| formula | space group | method | result |
|---|---|---|---|
| low-temperature WLa2O6 | - | r2SCAN | bulk modulus 130 GPa |
| trigonal ZnGd6Si2S14 | #143 | r2SCAN | energy above hull 0.0 meV/atom; cohesive energy 5.15 eV/atom; density 5.16 g/cm³ |